Ge₃Si₄ (space group Imm2), As incorporated on the Si sublattice (site 6 of 8), site fraction 1/16 / DFT-r2SCAN (remark: doubtful: it includes the strain energy of another functional's geometry) / substitution energy 0.55 eV
CoIr₂ (space group Immm), (100) surface plane, 6.7-Å-thick slab / DFT-PBE / work function 4.64 eV
VLi₂O₂F (space group C2/m), (100) surface plane, 8.8-Å-thick slab / DFT-PBEsol / work function 3.09 eV
CaMgSe2 (space group P4/mmm) / DFT-r2SCAN / transverse speed of sound in a polycrystal 3.166 km/s / elastic Debye temperature 363.9 K
Al₃Ga₂InN₆ (space group P3m1), neutral Al monovacancy (site 2 of 3), 36-atom supercell, referenced to the pure elements / PBE+D3(BJ) (remark: doubtful: it includes the strain energy of another functional's geometry) / formation energy 8.62 eV
ordered Si₂.₅Ge₀.₅C (space group I-42m) / DFT (LDA) / volume 14.4 Å³/atom
YSc2Al2N5 (space group R3m) / PET-OMAD-S (machine-learned potential) / formation energy -1.63 eV/atom
Al₅Ni₂PtRu₂ (space group P4/mmm), (110) surface plane, 4.3-Å-thick slab / DFT-r2SCAN (remark: doubtful) / density of states within about 0.2 eV of the Fermi level 0.613 states/eV per atom
InSc₂YN₄ (space group I-4m2) / DFT-PBE / calculated widest gap near the Fermi level 0.799 eV / calculated gap between filled and empty levels 0.799 eV
rocksalt HfC (space group Fm-3m), W incorporated on the Hf sublattice, site fraction 1/16 / TPSS (remark: doubtful: it includes the strain energy of another functional's geometry) / substitution energy 1.97 eV
B11 AgTi / DFT (LDA) (remark: doubtful) / density of states within about 0.2 eV of the Fermi level 0.512 states/eV per atom / mean Fermi velocity 3.510 10⁵ m/s
ordered ZnSe₀.₅Te₀.₅ (space group P3m1) / DFT (LDA) (remark: without LO-TO splitting) / highest zone-center phonon frequency 224 cm-1
Sc3AlN4 (space group C2/m), (010) surface, 6.2 Å film / optB88-vdW (remark: doubtful: it includes the strain energy of another functional's geometry) / surface energy 2.83 J/m2
Nb₆Si₂CN₃ (space group Amm2) / DFT-PBE / density of states within about 0.4 eV of the Fermi level 0.496 states/eV per atom
ordered Sn₀.₄Si₀.₁Ge₀.₅ (space group R3m) / rev-vdW-DF2 / bulk modulus 45 GPa
BiYSSe₂ (space group R3m), freestanding sheet, 3L / PBE+D3(BJ) / cleavage energy 0.48 J/m2
InAg₃, (111) surface slab, approx. thickness 10 Å, Sn instead of the outermost In / DFT-PBEsol / mean distance to the nearest neighbour 2.899 Å / height between the outermost atoms 7.636 Å / distance from a replaced site to the nearest atom of the rest of the film 2.936 Å
Hg, (001) surface slab, approx. thickness 8 Å, Li instead of the outermost Hg / DFT-PBEsol / density of states within about 0.2 eV of the Fermi level 0.506 states/eV per atom
MoSeTe (space group Pm), freestanding sheet, 2L / PBE+D3(BJ) (remark: doubtful) / work function 4.63 eV
ordered Na₀.₅Li₀.₅Pt₂ (space group F-43m), neutral Na monovacancy, 24-atom supercell, referenced to the pure elements / SCAN (remark: doubtful: it includes the strain energy of another functional's geometry) / formation energy 2.73 eV
FeLaGe₃ (space group I4mm), (100) surface plane, 4.3-Å-thick slab / DFT-PBEsol / work function 4.05 eV
WNbS₂Te₂ (space group P-6m2), P incorporated on the S sublattice, 25% P doping / rSCAN / density of states within about 0.4 eV of the Fermi level 0.664 states/eV per atom
orthorhombic KCNS, (010) surface plane, 9.9-Å-thick slab / DFT-r2SCAN / ionization energy 6.20 eV
MoTiPdS₆ (space group Cm) / PBE+D3(BJ) / formation energy -0.82 eV/atom
Al₃N₂As (space group Imm2), neutral As-on-Al antisite defect (4-fold site), 30-atom supercell / PBE+D3(BJ) / density of states within about 0.4 eV of the Fermi level 0.109 states/eV per atom
BiSbSe₂Te, neutral Te monovacancy (next to 4 Bi and 2 Sb) in a sheet, 20-atom supercell / DFT-r2SCAN (remark: doubtful) / net spin moment of the cell 0.222 μB / largest spin moment on one atom 0.041 μB
ordered Ga₀.₄Al₀.₆As (space group Cm), (11-20) surface plane, 4.0-Å-thick slab / DFT-r2SCAN / ionization energy 5.75 eV
Al₂BAs₃ (space group P3m1) / DFT-PBE / lattice constant a 3.843 Å / lattice constant c 9.574 Å
ZB InAs, P incorporated on the As sublattice, site fraction 1/16 / PET-OMat-S+D3(BJ) (machine-learned potential) / substitution energy -0.01 eV
NbTa₂C₃ (space group P-3m1) / DFT-PBEsol / lattice constant a 3.144 Å / lattice constant c 7.697 Å
ordered InSe₀.₅S₀.₅, freestanding sheet / DFT-HSE06 / calculated widest gap near the Fermi level 2.732 eV / calculated gap between filled and empty levels 2.732 eV
Ta₂O₅, (010) surface slab, roughly 13 angstroms thick / DFT-PBE / calculated smallest direct gap 1.949 eV